Computed values

## SrMg2N2 (P-3m1), +2% biaxial strain in the (0001) plane
HSE06 results
calculated energy gap: 2.7 eV